When AlCl3 adsorbed on the clean Ta(110) surface (coverage 0.81 per nm², reacted: split into Al (on Ta) and 3 × Cl (on Ta), 3 Al-Cl bonds opened) is calculated with vdW-DF2, the shortest adsorbate–surface Al–Ta distance is 2.70 Å.
We ran rev-vdW-DF2 on Al(CH3)2 surface species on an Al3Ta(110) slab with aluminum termination and found that its shortest Al-Ta distance (adsorbate Al, surface Ta) is 2.86 Å, its nearest-neighbor distance from adsorbate Al to surface Al is 3.03 Å, its Al-C bond length of the adsorbed species is 2.00 Å and its C-H bond length of the adsorbed species is 1.10 Å.